Simulation summary

bcc Fe, +3% (110) biaxial strain, out-of-plane dimension fixed by DFT-PBEsol → density of states N(E) averaged over approximately EF ± 0.2 eV 0.970 states/eV per atom, mean magnitude of the group velocity on the Fermi surface 3.904 10⁵ m/s, degree of spin polarisation around EF 43.33 %, largest on-site spin moment 2.208 μ_B, magnetocrystalline anisotropy energy (MAE, easy axis positive) -0.012 meV/atom, Ku -0.172 MJ/m³; vs experiment: unstrained Fe (Im-3m): magnetic anisotropy constant 0.046 MJ/m³ (298 K, K1, torque curve); unstrained Fe (bcc, Im-3m): ordered moment 2.22 μB (for Fe, polarised neutron diffraction)
intermetallic Ni₂CuAl₃ [P3m1], cell parameters taken from Ni₂AgAl₃ by hybrid DFT (HSE06) → density of states N(E) averaged over approximately EF ± 0.2 eV 0.290 states/eV per atom
intermetallic Fe₅CoRh₂ [I4/mmm] by hybrid DFT (HSE06) → density of states N(E) averaged over approximately EF ± 0.2 eV 0.193 states/eV per atom, degree of spin polarisation around EF -11.51 %, largest on-site spin moment 3.403 μ_B
Heusler FeCo₂Ga by PBEsol+SOC → density of states N(E) averaged over approximately EF ± 0.2 eV 0.315 states/eV per atom, largest on-site spin moment 2.731 μ_B, maximum on-site orbital magnetic moment (absolute value) 0.052 μ_B
As2 Lu3 Se1 [P-3m1], cell parameters taken from Sc₃As₂Se by vdW-DF-cx → density of states N(E) averaged over approximately EF ± 0.2 eV 0.211 states/eV per atom
intermetallic ScIr₂Al [Fm-3m] by optB86b-vdW → density of states N(E) averaged over approximately EF ± 0.2 eV 0.074 states/eV per atom, Voigt–Reuss–Hill shear modulus 111.0 GPa, Hill-averaged Young's modulus 282.2 GPa, elastic constant C11 347.1 GPa, elastic constant C12 135.8 GPa, elastic constant C44 114.6 GPa
W3Pd2 [I4/mmm], +2% biaxial strain in the (110) plane by r2SCAN+SOC → density of states N(E) averaged over approximately EF ± 0.2 eV 0.728 states/eV per atom
intermetallic NpPt [Cmcm] by DFT (LDA) → density of states N(E) averaged over approximately EF ± 0.2 eV 3.908 states/eV per atom, mean magnitude of the group velocity on the Fermi surface 1.005 10⁵ m/s, degree of spin polarisation around EF 83.68 %, largest on-site spin moment 3.376 μ_B